Calculated properties

We ran r2SCAN on an In atom (bonded to 6 O; 3.67 Å from the defect) at an O vacancy (charge 0; the missing O was bonded to 1 In and 2 Zn; nearest metals Zn at 1.6 Å, Zn at 1.6 Å, In at 1.8 Å, In at 3.1 Å and In at 3.6 Å) in amorphous In-Zn-O with In:Zn = 5:1 (remark: not checked against measurements; a learned potential made the glass; with the core hole its sign may differ) and found that its In 1s binding energy shift in the initial-state approximation, relative to the In mean in the pristine film is -0.21 eV and its initial-state indium 1s core-electron binding energy minus that of the same atom without the defect is -0.01 eV.
We ran r2SCAN on an In atom (bonded to 6 O; 3.40 Å from the defect) at an O vacancy holding one H (charge +1; as H on metal; the missing O was bonded to 2 In and 1 Ga; nearest metals In at 1.9 Å, Ga at 2.0 Å, In at 2.5 Å, In at 3.4 Å and In at 3.4 Å) in amorphous In-Ga-O with In:Ga = 2:1 (remark: not checked against measurements; a learned potential made the glass; without the cell's charged background, about 0.2 eV higher per unit of positive charge; with the core hole its sign may differ) and found that its In 1s binding energy shift in the initial-state approximation, relative to the In mean in the pristine film is -0.36 eV and its initial-state indium 1s core-electron binding energy minus that of the same atom without the defect is -0.13 eV.
We ran r2SCAN on an In atom (bonded to 6 O; 3.88 Å from the defect) at an O vacancy holding two H (charge 0; as two H on metals; the missing O was bonded to 2 In and 2 Zn; nearest metals In at 2.0 Å, Zn at 2.0 Å, Zn at 2.2 Å, In at 2.7 Å and Ga at 3.3 Å) in amorphous InGaZnO4 (cooled at 3 K/ps) (remark: not checked against measurements; a learned potential made the glass; with the core hole its sign may differ) and found that its In 1s binding energy shift in the initial-state approximation, relative to the In mean in the pristine film is -0.03 eV and its initial-state indium 1s core-electron binding energy minus that of the same atom without the defect is 0.13 eV.